amorphous In-Ga-Zn oxide (In:Ga:Zn = 2:1:2), nearest metal to an H on metal at an O vacancy holding two H (charge 0)
functional: HSE06 on r2SCAN geometries
remark: such values missed their lab check; a learned potential made the glass; most sites include a lasting rearrangement of the glass
absolute ⁶⁷Zn C_Q (mean of 4 sites where that metal is Zn): 23.7 MHz
smallest absolute ⁶⁷Zn quadrupole coupling constant C_Q among 4 sites occupied by Zn: 12.7 MHz
maximum magnitude of the ⁶⁷Zn quadrupolar coupling constant C_Q over 4 sites where that atom is Zn: 31.1 MHz
standard deviation (1σ) of the magnitude of the ⁶⁷Zn quadrupolar coupling constant C_Q over 4 Zn sites: 7.9 MHz